[r2SCAN+SOC] Ag3Te (space group Pm-3m), (111) surface, 9.8 Å film (remark: doubtful: it includes the strain energy of another functional's geometry): surface energy per unit area = 0.41 J m-2
[r²SCAN] Au1 In1 Sb1 (space group P3m1): calculated energy band gap = 0.00 eV
[PBEsol] Sn1 Zr8 (space group I4/mmm), (110) facet, 6.8 Å thick film: surface energy per unit area = 1.79 J m-2
[r²SCAN] Ag2 Si2 Yb1 (space group I4/mmm), (100) facet, 8.3 Å thick film (remark: doubtful): DOS near EF (about ±0.2 eV) = 1.303 states/eV per atom
[MS-PBEl] Mo3Ir (space group Pm-3n), Bi substituting for Mo, 1 in 24 (remark: doubtful: it includes the strain energy of another functional's geometry): ΔE_sub = 2.58 eV
[PBEsol+D3(BJ)] La1 Lu1 O3 (space group C2/m) (remark: doubtful): hole conductivity effective mass (directional harmonic mean) = 2.165 m_e
[MS-B86bl] Ag1 Cl6 Rb2 Rh1 (space group Fm-3m), (110) facet, 14.0 Å thick film: ionization energy = 5.99 eV
[WC] Cu2 Mg3 Rh1, film, in (110) orientation,, approx. thickness 9 Å, In instead of the outermost Mg (remark: doubtful): DOS near EF (about ±0.2 eV) = 0.367 states/eV per atom